{"compound": "an O vacancy near the interface of amorphous Al2O3 on amorphous InGaZn4O7", "system": "0.7 Å into the amorphous Al2O3 from interface 1, at a site bonded to 2 Al + 1 Zn", "method": "hybrid DFT (HSE06)", "remark": "one site in one model; this method missed its lab check", "isotropic Zn-67 hyperfine coupling constant of the atom with the largest spin density, charge state +1 [MHz]": 460.0}
{"compound": "oxygen vacancy near the a-SiO₂/a-InGaZnO₄ interface", "system": "a-InGaZnO₄ side, 2.2 Å from interface 2, local coordination 1 Ga + 2 Zn", "method": "hybrid DFT (HSE06)", "remark": "one site in one model; this method missed its lab check", "isotropic Zn-67 hyperfine coupling constant of the atom with the largest spin density, charge state +1 [MHz]": 473.7}